formula; symmetry; system; functional; remark; result
KRhO2; Fd-3m, cubic; -; TPSS; -; computed lowest direct bandgap 1.640 eV
Al2PSbO8; Cmmm, orthorhombic; -; PBEsol; -; computed lowest direct bandgap 1.925 eV
Cs3NaMoWO8; P3m1, trigonal; +1% biaxial strain parallel to (0001), zero out-of-plane strain; HSE06; -; computed lowest direct bandgap 6.248 eV
BiInO3; Pna2_1, orthorhombic; +2.4% biaxial strain parallel to (001), zero out-of-plane strain; DD-r2SCANH; -; computed lowest direct bandgap 4.727 eV
BeGaAlSe4; I-4, tetragonal; biaxially strained by +0.8% in the (001) plane; B3LYP+SOC; -; "computed lowest direct bandgap 2.698 eV; strain energy 0.738 meV per atom; mean in-plane stress σ∥ (positive = tensile) 0.614 GPa"
Ca3SeC3; P-6m2, hexagonal; biaxially strained by +1% in the (0001) plane; DD-RSH-CAM; -; computed lowest direct bandgap 2.998 eV
Cd3MgS2Te2; P3m1, trigonal; under 6 GPa pressure; LAK; -; computed lowest direct bandgap 0.850 eV
Ba6SSe3Te2; C2/m, monoclinic; -; HSE06; -; "computed lowest direct bandgap 2.575 eV; direction-averaged hole mass mh (harmonic mean) 0.497 m₀"
MgNiTh2N4; Pmm2, orthorhombic; sheared by +4.5% between the [001] and [100] axes; HSE12s; doubtful; computed lowest direct bandgap 1.779 eV
Mg2SSe; P-4m2, tetragonal; biaxially strained by +1% in the (100) plane; PBEsol+D3; -; computed lowest direct bandgap 2.450 eV
In2Ga6Se7S; P3m1, trigonal; biaxially strained by -0.5% in the (0001) plane; rVV10; -; computed lowest direct bandgap 0.278 eV
TiPdGe; F-43m; +0.75% biaxial strain in the (110) plane; WC; -; computed lowest direct bandgap 1.375 eV
Zn4As2IBr; I-4, tetragonal; -; M06-SX; -; computed lowest direct bandgap 2.317 eV
ZrSi2C3; Imm2; +3% uniaxial strain along [010]; sX-LDA; -; computed lowest direct bandgap 0.655 eV
In2AlGaNAs3; Cm; -; B3PW91; -; computed lowest direct bandgap 0.952 eV
In3AlAs2Sb2; Pmm2; +1% uniaxial strain along [010]; evGW@r2SCAN; -; computed lowest direct bandgap 0.509 eV
Cd2Hg3Te5; R3m, rhombohedral; biaxially strained by -3% in the (0001) plane; HSE06; -; computed lowest direct bandgap 0.413 eV
NaRhSe2; R3m, rhombohedral; cell parameters taken from AgRhSe2; HSEsol; -; computed lowest direct bandgap 1.922 eV
Rb2PtF4Cl2; I4/mmm, tetragonal; cell parameters taken from Cs2PtF4Cl2; HSE06; -; computed lowest direct bandgap 3.618 eV
Rb2PdHg2Cl8; C2/m, monoclinic; -; LDA; -; computed lowest direct bandgap 1.670 eV
Ra2YBiO6; C2/m; -; HSE06; -; computed lowest direct bandgap 3.624 eV
BaSr3Mg2Sb4; Cm, monoclinic; -; GW (G0W0 from r2SCAN); -; computed lowest direct bandgap 1.961 eV
CsNa2LaBr6; R3, rhombohedral; -; DD-RSH-CAM; -; computed lowest direct bandgap 7.380 eV
CaBiAsO6; P312, trigonal; -; HSE06; -; "computed lowest direct bandgap 3.423 eV; direction-averaged hole mass mh (harmonic mean) 4.493 m₀"
Cd4SSe3; Pm; -; revTPSS; -; computed lowest direct bandgap 0.863 eV
Zn4STe3; R3m, rhombohedral; -; evGW0@r2SCAN; -; computed lowest direct bandgap 1.712 eV
MgBeSe2; I-42d, tetragonal; -; r2SCANh; -; computed lowest direct bandgap 3.794 eV
Mg2Zn3SeTe4; R3m, rhombohedral; -; r2SCAN; -; computed lowest direct bandgap 1.832 eV
KScIn2I5Cl; P1; -; TASK; -; computed lowest direct bandgap 2.813 eV
InGaAl2P4; P-42m, tetragonal; -; MS0; -; computed lowest direct bandgap 2.147 eV
Al2SeSBr2; P-1, triclinic; cell parameters taken from Al2SeSCl2; rVV10; -; computed lowest direct bandgap 2.902 eV
MgHg4STe4; I-4m2; -0.75% biaxial strain in the (001) plane; HSE06; -; "computed lowest direct bandgap 0.484 eV; strain energy 0.505 meV per atom; mean in-plane stress σ∥ (positive = tensile) -0.329 GPa"